With PBE+D3(BJ), we obtain for WMo2S6 in Cm (biaxially strained by +1.5% in the (001) plane) a maximum first-shell bond length around tungsten of 2.411 angstrom and a lattice strain Δd/d_0 of the (001) planes of -0.784 %.
Calculations on W2TiMoSe8 in Pmm2 (at 0.5 GPa) with r²SCAN+D3(BJ) yield a maximum first-shell bond length around tungsten of 2.533 angstrom and a volume change of -1.141 %.
Calculations on WMoSe4 in Pmma with PBE+D3(BJ) yield a maximum first-shell bond length around tungsten of 2.532 angstrom.
With DFT-PBEsol, we obtain for HfWO5 in Cm (biaxially strained by +0.5% in the (100) plane) a maximum first-shell bond length around tungsten of 2.146 angstrom and a lattice strain Δd/d_0 of the (100) planes of -0.425 %.
Calculations on MoWTe4 in C2/m (+1.2% uniaxial strain along [010]) with rev-vdW-DF2 yield a maximum first-shell bond length around tungsten of 2.742 angstrom and a mean lateral strain ε_lat of -0.248 %.
Calculations on TiW in Cmmm (biaxially strained by +1% in the (010) plane) with DFT-PBE yield a maximum first-shell bond length around tungsten of 2.774 angstrom and a lattice strain Δd/d_0 of the (010) planes of -1.045 %.
Calculations on HfZrW2Cr2 in Imm2 (ε_[010] = +1.6%, uniaxial) with DFT-PBEsol yield a maximum first-shell bond length around tungsten of 2.678 angstrom and a mean lateral strain ε_lat of -0.530 %.
With DFT-r2SCAN, we obtain for Ta2NbW2C5 in C2/m (ε_[001] = +1.5%, uniaxial) a maximum first-shell bond length around tungsten of 2.325 angstrom and a mean lateral strain ε_lat of -0.444 %.
Calculations on W3MoSe8 in Pmm2 (ε_[010] = +3.6%, uniaxial) with PBE+D3(BJ) yield a maximum first-shell bond length around tungsten of 2.537 angstrom and a mean lateral strain ε_lat of -0.139 %.
With DFT (LDA), we obtain for WMoO6 in Imma (ε_[001] = +2.4%, uniaxial) a maximum first-shell bond length around tungsten of 1.888 angstrom and a mean lateral strain ε_lat of -0.407 %.
With DFT-PBE, we obtain for TaW3O8 in Pmmm (-1.5% biaxial strain in the (100) plane) a maximum first-shell bond length around tungsten of 2.054 angstrom and a lattice strain Δd/d_0 of the (100) planes of 1.272 %.
With DFT-PBEsol, we obtain for W6Mo in Fmmm (biaxially strained by -2% in the (010) plane) a maximum first-shell bond length around tungsten of 2.744 angstrom and a lattice strain Δd/d_0 of the (010) planes of 1.718 %.
With DFT-PBEsol, we obtain for WCr2Si6 in C222 (-1% biaxial strain in the (001) plane) a maximum first-shell bond length around tungsten of 2.553 angstrom and a lattice strain Δd/d_0 of the (001) planes of 0.563 %.
Calculations on TaNbW2 in P2/m (biaxially strained by +2% in the (001) plane) with DFT-PBEsol yield a maximum first-shell bond length around tungsten of 2.842 angstrom and a lattice strain Δd/d_0 of the (001) planes of -1.903 %.
With DFT-PBEsol, we obtain for monoclinic tungsten(VI) oxide in P21/c (biaxially strained by -1.6% in the (001) plane) a maximum first-shell bond length around tungsten of 2.129 angstrom and a lattice strain Δd/d_0 of the (001) planes of 0.628 %.
Calculations on TaW5Mo2 in Pm (biaxially strained by -2% in the (010) plane) with DFT-PBEsol yield a maximum first-shell bond length around tungsten of 2.765 angstrom and a lattice strain Δd/d_0 of the (010) planes of 1.843 %.